First-principles data

With TASK, we obtain for carbon substituting for silicon with added hydrogen close to the interface of SiO2 with the (0001) and (000-1) faces of 4H-SiC (0.8 Å deep in 4H-SiC, interface 1, Si-face (0001) 4H-SiC/SiO2) (remark: one site in one model; shallow levels aren't counted; the passivant doesn't stay bonded at the defect) a thermodynamically stable charge state with EF at the 4H-SiC valence band maximum of 1 e and a q at EF = E_CBM (4H-SiC) of -1 e.